Simulation summary

crystal	system	functional	remark	result
the reaction CH2CH* → C2H2* + H* on Ru(10-11)	-	harmonic transition-state theory on rev-vdW-DF2	this method missed its lab check on barriers	200 °C forward rate constant, log10(k/s⁻¹) 13.0; 300 °C forward rate constant, log10(k/s⁻¹) 13.1; 400 °C forward rate constant, log10(k/s⁻¹) 13.1; log10(k_rev/s⁻¹) at 300 °C, per site at unit coverages 6.3
reaction NH₂* + O* → NH* + OH* on Al-terminated Al₃Ta(110)	-	harmonic transition-state theory on RPBE//rev-vdW-DF2	-	log10 of the forward rate coefficient in s⁻¹ per surface site at 200 °C, for unit coverages of the reactants 3.1; log10 of the forward rate coefficient in s⁻¹ per surface site at 300 °C, for unit coverages of the reactants 4.8; log10 of the forward rate coefficient in s⁻¹ per surface site at 400 °C, for unit coverages of the reactants 6.0; log10(k_rev/s⁻¹) at 300 °C, per site at unit coverages 8.0
dissociation of adsorbed CH₃OH into CH₂OH* and H* on Si-terminated NiSi₂(111)	-	harmonic transition-state theory on rev-vdW-DF2	this method missed its lab check on barriers	200 °C forward rate constant, log10(k/s⁻¹) -3.7; 300 °C forward rate constant, log10(k/s⁻¹) -0.8; 400 °C forward rate constant, log10(k/s⁻¹) 1.2; log10(k_rev/s⁻¹) at 300 °C, per site at unit coverages -2.7; log10 of the reaction probability per incident gas molecule at 300 °C -13.2
H₂O* dissociation to OH* + H* at the (111) surface of nickel	-	harmonic transition-state theory on rev-vdW-DF2	this method missed its lab check on barriers	200 °C forward rate constant, log10(k/s⁻¹) 4.2; 300 °C forward rate constant, log10(k/s⁻¹) 5.6; 400 °C forward rate constant, log10(k/s⁻¹) 6.5; log10(k_rev/s⁻¹) at 300 °C, per site at unit coverages 2.3; log10 of the reaction probability per incident gas molecule at 300 °C -5.7
the reaction cyclo[CCHCHCHCH]* → cyclo[CCCHCHCH]* + H* on Al-terminated γ-TiAl(110)	-	harmonic transition-state theory on RPBE//rev-vdW-DF2	-	200 °C forward rate constant, log10(k/s⁻¹) 12.8; 300 °C forward rate constant, log10(k/s⁻¹) 12.9; 400 °C forward rate constant, log10(k/s⁻¹) 13.0; log10(k_rev/s⁻¹) at 300 °C, per site at unit coverages 3.1
splitting of surface-bound NO into adsorbed nitrogen and oxygen atoms on Ir(211)	-	harmonic transition-state theory on RPBE//rev-vdW-DF2	a much lower path may exist; no saddle was found on the path	200 °C forward rate constant, log10(k/s⁻¹) -4.8; 300 °C forward rate constant, log10(k/s⁻¹) -1.8; 400 °C forward rate constant, log10(k/s⁻¹) 0.3; log10(k_rev/s⁻¹) at 300 °C, per site at unit coverages -10.3
the reaction TaNCl3* + H* → TaNCl2* + HCl* on N-terminated ε-TaN(10-11)	-	harmonic transition-state theory on optB88-vdW//rev-vdW-DF2	the same calculation in rev-vdW-DF2 missed its lab check on barriers; probably too high; only an estimate, as no saddle converged; a reactant or product has no intact minimum	log10 of the forward rate coefficient in s⁻¹ per surface site at 200 °C, for unit coverages of the reactants -17.8; log10 of the forward rate coefficient in s⁻¹ per surface site at 300 °C, for unit coverages of the reactants -12.0; log10 of the forward rate coefficient in s⁻¹ per surface site at 400 °C, for unit coverages of the reactants -7.9
reaction cyclo[CH2CH2CH2CHCH]* → cyclo[CH2CH2CHCHCH]* + H* on Si-terminated TiSi(210) (axes b < c < a)	-	harmonic transition-state theory on rev-vdW-DF2	this method missed its lab check on barriers	200 °C forward rate constant, log10(k/s⁻¹) 6.1; 300 °C forward rate constant, log10(k/s⁻¹) 7.1; 400 °C forward rate constant, log10(k/s⁻¹) 7.9; log10(k_rev/s⁻¹) at 300 °C, per site at unit coverages 10.4; log10 of the reaction probability per incident gas molecule at 300 °C -2.7
dissociation step *MoH(CO) → *MoH + *CO on the (110) facet of Mo	-	harmonic transition-state theory on RPBE//rev-vdW-DF2	-	200 °C forward rate constant, log10(k/s⁻¹) 7.8; 300 °C forward rate constant, log10(k/s⁻¹) 8.8; 400 °C forward rate constant, log10(k/s⁻¹) 9.4; log10(k_rev/s⁻¹) at 300 °C, per site at unit coverages 12.1
reaction Ti(N(CH3)2)Cp(NH)* → TiCp(NH)* + N(CH3)2* on N/Ti-terminated TiN(100)	-	harmonic transition-state theory on optB88-vdW//rev-vdW-DF2	the same calculation in rev-vdW-DF2 missed its lab check on barriers	200 °C forward rate constant, log10(k/s⁻¹) -4.9; 300 °C forward rate constant, log10(k/s⁻¹) -1.6; 400 °C forward rate constant, log10(k/s⁻¹) 0.7; log10(k_rev/s⁻¹) at 300 °C, per site at unit coverages 7.2
SiBr₂Cl_ads → SiBrCl_ads + Br_ads on silicon-terminated TiSi₂(111) with the C54 structure	-	harmonic transition-state theory on RPBE//rev-vdW-DF2	-	200 °C forward rate constant, log10(k/s⁻¹) 12.0; 300 °C forward rate constant, log10(k/s⁻¹) 12.1; 400 °C forward rate constant, log10(k/s⁻¹) 12.1; log10(k_rev/s⁻¹) at 300 °C, per site at unit coverages 11.1
the reaction SiI* → I* + Si* on Si-terminated IrSi(011) (axes b < a < c)	-	harmonic transition-state theory on optB88-vdW//rev-vdW-DF2	the same calculation in rev-vdW-DF2 missed its lab check on barriers; an adsorbate has partly split	200 °C forward rate constant, log10(k/s⁻¹) 11.8; 300 °C forward rate constant, log10(k/s⁻¹) 11.9; 400 °C forward rate constant, log10(k/s⁻¹) 12.0
Rh(111)-mediated fragmentation of Al(CH₃)* into Al* and CH₃*	-	harmonic transition-state theory on RPBE//rev-vdW-DF2	-	200 °C forward rate constant, log10(k/s⁻¹) -2.6; 300 °C forward rate constant, log10(k/s⁻¹) -0.1; 400 °C forward rate constant, log10(k/s⁻¹) 1.6; log10(k_rev/s⁻¹) at 300 °C, per site at unit coverages 10.4
*SiClI₂ → *SiClI + *I on t-MoSi₂(112) (tetragonal phase, Si-terminated)	-	harmonic transition-state theory on rev-vdW-DF2	this method missed its lab check on barriers	200 °C forward rate constant, log10(k/s⁻¹) 11.9; 300 °C forward rate constant, log10(k/s⁻¹) 11.9; 400 °C forward rate constant, log10(k/s⁻¹) 12.0; log10(k_rev/s⁻¹) at 300 °C, per site at unit coverages 8.4
*CH₃CH₂CH₂ → *CH₃CHCH₂ + *H on the Al/Rh-terminated RhAl(110) facet	-	harmonic transition-state theory on optB88-vdW//rev-vdW-DF2	the same calculation in rev-vdW-DF2 missed its lab check on barriers	200 °C forward rate constant, log10(k/s⁻¹) 7.2; 300 °C forward rate constant, log10(k/s⁻¹) 8.2; 400 °C forward rate constant, log10(k/s⁻¹) 8.9; log10(k_rev/s⁻¹) at 300 °C, per site at unit coverages 4.3
reaction Al(Me-amd)I2* → Al(Me-amd)I* + I* on Al-terminated θ-CuAl2(001)	Me-amd: N,N'-dimethylacetamidinate	harmonic transition-state theory on r2SCAN+rVV10//rev-vdW-DF2	the same calculation in rev-vdW-DF2 missed its lab check on barriers	200 °C forward rate constant, log10(k/s⁻¹) 10.6; 300 °C forward rate constant, log10(k/s⁻¹) 10.9; 400 °C forward rate constant, log10(k/s⁻¹) 11.2; log10(k_rev/s⁻¹) at 300 °C, per site at unit coverages 10.9; log10 of the reaction probability per incident gas molecule at 300 °C 0.0
the reaction Co(CO)2(NO)* → Co(CO)(NO)* + CO* on Co(0001)	-	harmonic transition-state theory on RPBE//rev-vdW-DF2	-	200 °C forward rate constant, log10(k/s⁻¹) 1.3; 300 °C forward rate constant, log10(k/s⁻¹) 3.0; 400 °C forward rate constant, log10(k/s⁻¹) 4.3
the reaction Al(CH3)3* → Al(CH3)2* + CH3* on Al-terminated RuAl(100) precovered with 22.3 Ru per nm²	1.07 nm² cell	harmonic transition-state theory on optB88-vdW//rev-vdW-DF2	the same calculation in rev-vdW-DF2 missed its lab check on clean surfaces' barriers; the program warned about an electronic state; an adsorbed state may be short-lived; it may split as it lands; the layer is metastable; no saddle was found on the path; may be too fast, as any rise to the separated fragments isn't counted	200 °C forward rate constant, log10(k/s⁻¹) 12.8; 300 °C forward rate constant, log10(k/s⁻¹) 13.1; 400 °C forward rate constant, log10(k/s⁻¹) 13.1
reaction CH₃OH* → CH₃O* + H* on Ru/Si-terminated CsCl-type RuSi(110)	-	harmonic transition-state theory on rev-vdW-DF2	this method missed its lab check on barriers	200 °C forward rate constant, log10(k/s⁻¹) 7.1; 300 °C forward rate constant, log10(k/s⁻¹) 8.1; 400 °C forward rate constant, log10(k/s⁻¹) 8.7; log10(k_rev/s⁻¹) at 300 °C, per site at unit coverages 5.0; log10 of the reaction probability per incident gas molecule at 300 °C -3.4
the reaction WOI* → WI* + O* on Si-terminated tetragonal WSi2(112)	-	harmonic transition-state theory on r2SCAN+rVV10//rev-vdW-DF2	the same calculation in rev-vdW-DF2 missed its lab check on barriers; the saddle has no imaginary mode on a rigid slab; the barrier may be too low, as DFT didn't follow the whole path	200 °C forward rate constant, log10(k/s⁻¹) -1.0; 300 °C forward rate constant, log10(k/s⁻¹) 1.3; 400 °C forward rate constant, log10(k/s⁻¹) 3.0
dissociation of CHCHCC* into CHCHC* and C* on Mo/N-terminated β-Mo₂N(001)	-	harmonic transition-state theory on r2SCAN+rVV10//rev-vdW-DF2	the same calculation in rev-vdW-DF2 missed its lab check on barriers; a much lower path may exist	200 °C forward rate constant, log10(k/s⁻¹) -0.7; 300 °C forward rate constant, log10(k/s⁻¹) 1.7; 400 °C forward rate constant, log10(k/s⁻¹) 3.3; log10(k_rev/s⁻¹) at 300 °C, per site at unit coverages -0.8
reaction C2* → 2 C* on Co/Si-terminated CoSi(100) precovered with 15.4 Si per nm²	lateral cell area: 1.17 nm²	harmonic transition-state theory on rev-vdW-DF2	this method missed its lab check on clean surfaces' barriers; the surface itself rearranges; the layer rearranges into a higher form than its reference, and a lower one may exist	200 °C forward rate constant, log10(k/s⁻¹) 0.9; 300 °C forward rate constant, log10(k/s⁻¹) 3.0; 400 °C forward rate constant, log10(k/s⁻¹) 4.5; log10(k_rev/s⁻¹) at 300 °C, per site at unit coverages -3.6
SiCl₃CH₃* → CH₃* + SiCl₃* step on the Si-terminated PtSi(011) surface, indexed with b < a < c	-	harmonic transition-state theory on RPBE//rev-vdW-DF2	the reactant is unbound in this method, so this means little	200 °C forward rate constant, log10(k/s⁻¹) -7.5; 300 °C forward rate constant, log10(k/s⁻¹) -4.1; 400 °C forward rate constant, log10(k/s⁻¹) -1.7
the reaction AlBr2Cl* → AlBr2* + Cl* on Al-terminated Al3Ti(110)	-	harmonic transition-state theory on rev-vdW-DF2	this method missed its lab check on barriers	200 °C forward rate constant, log10(k/s⁻¹) 10.8; 300 °C forward rate constant, log10(k/s⁻¹) 11.1; 400 °C forward rate constant, log10(k/s⁻¹) 11.4; log10(k_rev/s⁻¹) at 300 °C, per site at unit coverages 11.9; log10 of the reaction probability per incident gas molecule at 300 °C 0.0
the reaction CH3N(CH3)CH2C(CH3)O* + O* → CH3N(CH3)CH2C(CH2)O* + OH* on Cu(111)	-	harmonic transition-state theory on rev-vdW-DF2	this method missed its lab check on barriers; a lower minimum lies just before the saddle	log10 of the forward rate coefficient in s⁻¹ per surface site at 200 °C, for unit coverages of the reactants 11.2; log10 of the forward rate coefficient in s⁻¹ per surface site at 300 °C, for unit coverages of the reactants 11.3; log10 of the forward rate coefficient in s⁻¹ per surface site at 400 °C, for unit coverages of the reactants 11.3
dissociation of adsorbed SiH₃I into SiH₃* and I* on Si-terminated TaSi₂(10-12)	-	harmonic transition-state theory on rev-vdW-DF2	this method missed its lab check on barriers; it probably has a faster way to split; the saddle is mainly another motion than the bond's breaking	200 °C forward rate constant, log10(k/s⁻¹) 10.7; 300 °C forward rate constant, log10(k/s⁻¹) 10.9; 400 °C forward rate constant, log10(k/s⁻¹) 11.0; log10 of the reaction probability per incident gas molecule at 300 °C -1.3
the reaction cyclo[C(CH2)CHCHCHCH]* → cyclo[C(CH)CHCHCHCH]* + H* on Ni-terminated δ-Ni2Si(100) (axes b < a < c)	-	harmonic transition-state theory on optB88-vdW//rev-vdW-DF2	the same calculation in rev-vdW-DF2 missed its lab check on barriers	200 °C forward rate constant, log10(k/s⁻¹) 0.8; 300 °C forward rate constant, log10(k/s⁻¹) 3.0; 400 °C forward rate constant, log10(k/s⁻¹) 4.5; log10(k_rev/s⁻¹) at 300 °C, per site at unit coverages 8.4; log10 of the reaction probability per incident gas molecule at 300 °C 0.0